{"formula": "gaseous SiHMe(OEt)2", "case": "name: diethoxy(methyl)silane (DEMS)", "xc": "PBE0-D3(BJ)//ωB97X-D3(BJ)", "remark": "not checked against measurements", "vertical ionization energy [eV]": 9.72, "adiabatic ionization energy [eV]": 9.21}
{"formula": "reaction Rh(C2H4)2Cp(g) + 23/2 H2(g) → Rh(s) + 9 CH4(g)", "xc": "RPBE//rev-vdW-DF2", "remark": "this method missed its lab check, putting depositions too far uphill", "electronic reaction energy [eV]": -11.36, "reaction free energy with each gas at 1 bar (200 °C) [eV]": -8.05, "reaction free energy with each gas at 1 bar (300 °C) [eV]": -7.71, "reaction free energy with each gas at 1 bar (400 °C) [eV]": -7.34}
{"formula": "4-layer stack of BN in Ab Ca Ac Ca stacking", "case": "stacking sequence read from the bottom up, capital letters denote anions", "xc": "optB86b-vdW", "remark": "not checked against measurements", "mean electrostatic potential at layer 2's atoms minus layer 1's (from the bottom) [mV]": -114.7, "mean electrostatic potential at layer 3's atoms minus layer 2's (from the bottom) [mV]": -2.2, "mean electrostatic potential at layer 4's atoms minus layer 3's (from the bottom) [mV]": -23.7}
{"formula": "HfO2 in the polar orthorhombic Pca2_1 phase", "case": "monodomain (001) film at a biaxial strain of -1%, Voigt axes set with 1 on the long axis and 3 on the polarization vector counted from the fluorite structure", "xc": "r2SCAN+rVV10", "remark": "not checked against measurements", "elastic constant C44 [GPa]": 102, "elastic constant C55 [GPa]": 107, "elastic constant C66 [GPa]": 153}
{"formula": "gas-phase dissociation WOCl4(SMe2)⁺ (in loosely held pieces) → WCl4(SMe2)⁺ + O", "xc": "ωB97M-V//ωB97X-D3(BJ)", "remark": "not checked against measurements; DFT may falsely share the charge between the ion's pieces", "dissociation energy at 0 K [eV]": 4.27}
{"formula": "gas-phase dissociative ionization e⁻ + Cu(NEtMe) → Cu⁺ + NEtMe + 2 e⁻", "xc": "r2SCAN-D4//ωB97X-D3(BJ)", "remark": "not checked against measurements", "thermochemical threshold energy at 0 K [eV]": 10.21}
{"formula": "MnP-type nickel monosilicide", "sg": "Pnma, orthorhombic", "xc": "RPBE", "remark": "not checked against measurements", "squared Drude plasma energy (along a) [eV²]": 31.3, "squared Drude plasma energy (along b) [eV²]": 28.3, "squared Drude plasma energy (along c) [eV²]": 22.1}
{"formula": "amorphous Si3N4 with areal densities of 4.3 × 10¹⁴ NH2/cm² and 4.3 × 10¹⁴ NH/cm²", "case": "C atom (in CH3O3S; bonded to 3 H and S) of reacted MeSO3H (split into CH3O3S (on Si) and H (on N)), at a coverage of 0.86/nm²", "xc": "PBEsol ΔSCF on r2SCAN+rVV10 geometries", "remark": "not checked against measurements; one small patch, and a learned potential made the glass; the surface is metastable, as it has a lower form; other products may be lower", "core-level C 1s binding-energy shift (relative to C bonded to 3 H and S in gaseous MeSO3H) [eV]": -1.47}
{"formula": "the rock-salt TiC(001) / fcc Ir(111) junction", "case": "listed from the bottom up, matched at 11:16 surface cells, strained by up to 1%, each crystal's close-packed rows turned from the last one's by 4°", "xc": "PBEsol with spin–orbit coupling + Landauer transport", "remark": "the same calculation in r2SCAN missed its lab check on sharp joins of pure metals; an idealized interface", "specific resistance [fΩ m²]": 3.36, "mean electron reflection probability (incident from the lower TiC) [%]": 38.6, "mean electron reflection probability (incident from the upper Ir) [%]": 89.5, "Landauer conductance per area [×10¹⁵ S/m²]": 0.1905}
{"formula": "amorphous SiO2 with 4.1 OH per 100 Å² of surface", "case": "reaction O-H* + Ru(EtCp)2 → O-Ru(EtCp)* + EtCpH (Ru(EtCp)2 = bis(ethylcyclopentadienyl)ruthenium) at a full inhibitor layer of (3-aminopropyl)triethoxysilane (bound by APTES + H* → SiC7H18NO2* + C2H6O; 1.4 per nm²), less one molecule per cell,, supercell area 1.45 nm², p_gas = 10 Pa", "xc": "transition-state theory on r2SCAN+rVV10", "remark": "not checked against measurements; one patch of a glass that a learned potential made; the product can fall back, so it assumes a further step that takes 1 s; the slab has a lower form; with estimated vibrations", "log10 of the net rate per site in s⁻¹, ignoring competing reactions (150 °C)": -20.6, "log10 of the net rate per site in s⁻¹, ignoring competing reactions (250 °C)": -16.9, "log10 of the net rate per site in s⁻¹, ignoring competing reactions (350 °C)": -14.2}
{"formula": "antipolar orthorhombic Pbca ZrO2 with an yttrium cation fraction of 6.25% and a compensating oxygen-vacancy concentration of 1.56% of O sites", "case": "epitaxially strained to the (111) plane of the polar phase at +3% biaxial strain, in its own lowest-energy orientation, single Zr30Y2O63 SQS", "xc": "r²SCAN", "remark": "not checked against measurements", "shortest edge of the pseudocubic cell [Å]": 5.142, "middle edge of the pseudocubic cell [Å]": 5.183, "longest edge of the pseudocubic cell [Å]": 5.333}
{"formula": "the reaction TiCl2* → TiCl* + Cl* on Al-terminated Al3Ti(110)", "xc": "r2SCAN+rVV10//rev-vdW-DF2", "remark": "this method puts whole depositions too far uphill", "reaction energy (each species adsorbed separately) [eV]": 0.57}
{"formula": "sapphire (alumina)", "case": "F incorporated on the O sublattice, q = -1, F displaced from the lattice site on relaxation, similar to a vacancy–interstitial complex", "xc": "PBEsol", "on-site force constant of F (softest direction) [eV/Å²]": 7.5, "on-site force constant of F (intermediate direction) [eV/Å²]": 9.1, "on-site force constant of F (stiffest direction) [eV/Å²]": 18.9}
{"formula": "the reaction TiCpCl3* + H* → TiCl3* + CpH* on Si-terminated TiSi(210) (axes b < c < a)", "xc": "harmonic transition-state theory on rev-vdW-DF2", "remark": "this method missed its lab check on barriers; the saddle is only one stage's, and another may be higher; a lower path, on which other bonds change too, may exist; a much lower path may exist; DFT didn't follow the whole path", "log10 of the forward rate constant in s⁻¹ (200 °C, per site at unit coverages)": -1.0, "log10 of the forward rate constant in s⁻¹ (300 °C, per site at unit coverages)": 1.5, "log10 of the forward rate constant in s⁻¹ (400 °C, per site at unit coverages)": 3.3, "log10 of the backward rate constant in s⁻¹ (300 °C, per site at unit coverages)": 5.0}
{"formula": "Σ = 3 (111) symmetric tilt boundary about [1-10] in bcc molybdenum decorated with interstitial hydrogen", "case": "hydrogen at an areal density of one atom per 0.17 nm² of interface, tensile loading normal to the interface at 0 K, transverse lattice held constant, 30-site bicrystal with a minimum width of 4.5 Å and interfaces 14 Å apart, strain based on the impurity-free bicrystal's length", "xc": "r²SCAN", "distance between the H-Mo neighbours that the load stretches most (at 0% strain) [Å]": 2.21, "radius of the largest void, to the nearest nucleus (at 0% strain) [Å]": 1.9}
{"formula": "gas-phase dissociative attachment (e + PH2(NH2) → NH2⁻ + PH2)", "xc": "r2SCAN-D4//ωB97X-D3(BJ)", "remark": "not checked against measurements", "thermochemical threshold energy at 0 K [eV]": 2.42}
{"formula": "O at the Σ5 symmetric tilt grain boundary with [001] tilt axis and (210) GB plane in bcc W", "case": "best interstitial site found, one segregated atom per 0.90 nm² of boundary plane", "xc": "r²SCAN", "remark": "this method missed its lab check", "segregation energy from an interstitial site in bulk W (negative if bound) [eV]": -3.41}
{"formula": "dissociative electron ionisation of an isolated TaOI molecule giving neutral TaO, I⁺ and 2 outgoing electrons", "xc": "B2GP-PLYP-D3(BJ)//ωB97X-D3(BJ)", "remark": "not checked against measurements; includes a large, rough spin-orbit shift; a ground state's spin is unsure", "thermochemical threshold energy at 0 K [eV]": 13.27}
{"formula": "AlB2-type yttrium diboride", "xc": "RPBE + Boltzmann transport with electron-phonon scattering", "remark": "the same calculation in r2SCAN missed its lab check on Hall coefficients for a constant mean free path; the functionals disagree on the Hall coefficient's sign", "ordinary weak-field Hall coefficient at 295 K (negative if electron-like) (field along a) [×10⁻¹⁰ m³/C]": 0.490, "ordinary weak-field Hall coefficient at 295 K (negative if electron-like) (field along c) [×10⁻¹⁰ m³/C]": -1.30, "ordinary weak-field Hall coefficient at 295 K (negative if electron-like) (averaged over directions) [×10⁻¹⁰ m³/C]": -0.108}
{"formula": "SiClI adspecies on the Si termination of TaSi2(10-12)", "xc": "RPBE//rev-vdW-DF2", "remark": "the same calculation in rev-vdW-DF2 missed its lab check; some starts fell apart, so it may be short-lived", "formation energy (against HCl(g), SiH4(g), HI(g) and H2(g)) [eV]": -1.34}
{"formula": "gaseous RuCl3(NH2)", "case": "name: amidotrichlororuthenium", "xc": "ωB97M-V without VV10//ωB97X-D3(BJ)", "dipole moment [D]": 4.40}
{"formula": "gas-phase reaction GaMe2(iBu) → GaHMe2 + Me2C=CH2", "xc": "transition-state theory on r2SCAN-D4//PBE0-D3(BJ)", "remark": "not checked against measurements", "log10 of the high-pressure rate constant in s⁻¹ (200 °C)": -0.2, "log10 of the high-pressure rate constant in s⁻¹ (300 °C)": 2.1, "log10 of the high-pressure rate constant in s⁻¹ (400 °C)": 3.7}
{"formula": "the aqueous cleavage of the Si-O bond of SiH-O at a corner of the cage Si4O6, whose other corners bear H (a cluster model of hydrogen silsesquioxane) by OH⁻", "case": "3 further explicit waters, etchant at 1 mol/L, associative path", "xc": "LC-ωPBE-D3(BJ)/SMD//B3LYP-D4", "remark": "this method missed its lab check; in ωB97M-V/SMD it lies below a neighboring minimum, so is no barrier from that side", "Gibbs energy of the second transition state relative to the separated reactants (2 H transfers, 25 °C) [kJ/mol]": 25.4}
{"formula": "gaseous C2F", "case": "name: fluoroethynyl radical", "xc": "ωB97X-D3(BJ)", "harmonic wavenumber (mode 1 of 3 in ascending order) [cm-1]": 165, "harmonic wavenumber (mode 2 of 3 in ascending order) [cm-1]": 1050, "harmonic wavenumber (mode 3 of 3 in ascending order) [cm-1]": 2016}
{"formula": "ZrAl", "sg": "Cmcm, orthorhombic", "case": "substitutional Zr on the Al sublattice paired with a single Al vacancy", "xc": "r2SCAN + transition-state theory with r2SCAN vibrations", "remark": "this method missed its lab check on diffusion in compounds; uses lower magnetic states in which it wasn't relaxed", "log10 of the defect's own diffusion coefficient in cm²/s at 300 °C (along c)": -12.0}
{"formula": "amorphous In-Ga-Zn oxide (In:Ga:Zn = 2:1:2)", "case": "O atom (neighbours Ga at 1.87 Å (which has 4 O), Zn at 2.10 Å (4 O), In at 2.26 Å (5 O), In at 2.30 Å (4 O); 2.08 Å from the defect) at an O vacancy (charge +1; the missing O was bonded to 2 In and 1 Ga; nearest metals In at 1.7 Å, In at 2.1 Å, Ga at 2.1 Å, Ga at 3.2 Å and Zn at 3.4 Å)", "xc": "LAK on r2SCAN geometries", "remark": "not checked against measurements; a learned potential made the glass; it may ionize in a larger cell; this form is never the stable one in HSE06", "isotropic ¹⁷O hyperfine coupling [MHz]": -69.4, "principal ¹⁷O hyperfine value (smallest in size) [MHz]": -58.6, "principal ¹⁷O hyperfine value (middle in size) [MHz]": -58.8, "principal ¹⁷O hyperfine value (largest in size) [MHz]": -90.9}
{"formula": "slab of Si(111) in which every first-layer atom is bonded to one CH3", "case": "etch step (*Si)3Si(CH3) + HCl(g) → (*Si)2SiCl(CH3) + *SiH (HCl breaking the Si-Si back bond), supercell cross-section 1.15 nm²", "xc": "transition-state theory on rev-vdW-DF2//r2SCAN+rVV10", "remark": "r2SCAN+rVV10 missed its lab check on barriers", "log10 of the rate of crossing the barrier in s⁻¹ (from the gas at 1 Torr, per free site, 25 °C)": -29.8, "log10 of the rate of crossing the barrier in s⁻¹ (from the gas at 1 Torr, per free site, 250 °C)": -16.0, "log10 of the rate of crossing the barrier in s⁻¹ (from the gas at 1 Torr, per free site, 600 °C)": -8.5, "log10 of the rate constant of crossing the barrier in s⁻¹ (from the adsorbed state, 25 °C)": -22.9}
{"formula": "nitrogen-on-oxygen substitutional defect in amorphous indium-gallium-zinc oxide (In:Ga:Zn molar ratio of 3:2:1)", "case": "charge +1, as N bonded to an O, with O bonded to In at 2.10 Å, In at 2.25 Å, and N bonded to Ga at 1.94 Å, Ga at 1.97 Å, In at 2.20 Å", "xc": "r²SCAN", "remark": "a learned potential made the glass", "O-N bond length [Å]": 1.490, "highest harmonic wavenumber of the defect's atoms, with the host held [cm-1]": 838, "Bader charge of that O [e]": -0.87, "Bader charge of that N [e]": -0.93}
{"formula": "Ru in place of one Ta atom 2.2 Å below the Ta(110) surface", "xc": "rev-vdW-DF2", "height of Ru above the clean surface's top atoms [Å]": -2.28, "displacement of Ru from the lattice site [Å]": 0.03, "distance from Ru to the nearest Ta [Å]": 2.69, "Bader charge of Ru [e]": -1.19, "largest displacement of a host atom [Å]": 0.13}
{"formula": "thermal ALD of CoAl on Al/Co-terminated CoAl(110) using Co(CO)3(NO) and then AlH(CH3)2", "case": "doses: 10 Pa for 2 s then 100 Pa for 10 s, with 5 s purges", "xc": "a mean-field microkinetic model on r2SCAN+rVV10//rev-vdW-DF2 (worse than guessing on published processes)", "remark": "this model missed its lab check; growth from the precursor alone may be false; the model has no sink for the precursor's carbon, so any that stays limits growth; saturation is unsure, as dense layers rebuild the surface; the slab's lower magnetic state isn't used; the cycles deposit an excess of the co-reactant's metal, off the film's composition, with solid AlN favoured; the co-reactant alone keeps depositing its own metal", "net Al growth per cycle (300 °C) [atoms/nm²]": 72, "net Co growth per cycle (300 °C) [atoms/nm²]": 0.39}
{"formula": "F at an interstitial site in a-InGaZnO4", "case": "fluoride site in the -1 state, F–cation distances 1.88 Å (Ga) and 2.39 Å (In), E_F at the CB edge, ref. ½F2", "xc": "HSE06", "remark": "a learned potential made the glass; not checked against measurements; one site in one model; includes a lasting rearrangement of the glass", "formation energy (charge -1) [eV]": -3.29}
{"formula": "a-InGaO (In:Ga = 3:1)", "case": "O atom (bonded to 4 In; 3.67 Å from the defect) at an O vacancy (charge +2; the missing O was bonded to 3 In and 1 Ga; nearest metals In at 2.2 Å, Ga at 2.3 Å, In at 2.3 Å, In at 2.8 Å and Ga at 3.1 Å)", "xc": "r²SCAN", "remark": "not checked against measurements; a learned potential made the glass; without the cell's charged background, about 0.2 eV higher per unit of positive charge; with the core hole its sign may differ", "initial-state O 1s binding-energy shift (relative to its element's mean in the defect-free film) [eV]": -0.19, "initial-state O 1s binding-energy shift (relative to the same atom without the defect) [eV]": 0.04}